First-principles data

Within optB88-vdW on rev-vdW-DF2 geometries, an ordered monolayer of the phosphonic acid C2H7O3P (R-PO(OH)2 → RPO3H* + ½ H2, R = ethyl) on adsorbate-free Co(0001) surface (3.81 molecules per nm², 1 per cell) (remark: not checked against measurements; uncertain by about 0.2 μB) is found to have a change in the ferromagnetic slab's spin moment on coating of 0.0 μB per molecule.